DFT results

Crystal, System, Functional, Remark, "O 1s binding energy (referenced to the vacuum level of the adsorbate-free surface, calibrated to one measured line) [eV]", O 1s CLS relative to the substrate component [eV], Initial-state contribution to the O 1s core-level shift relative to the substrate peak [eV], Final-state component of the O 1s CLS (referenced to the substrate line) [eV]
"SiO2 (amorphous, 4.1 surface OH per nm²)", "surface O atom (bonded to Si, and to C of the adsorbate; 2.1 Å below the adsorbate-free surface's top heavy atom) beside reacted acetone (inserted into a surface Si-O bond), adsorbed at an areal density of 0.69/nm²", r²SCAN ΔSCF on r²SCAN+rVV10 geometries, "its lab check passed, but had no case like this; one small patch, and a learned potential made the glass; the surface is metastable, as it has a lower form; other products may be lower", 538.12, -0.09, 0.08, -0.17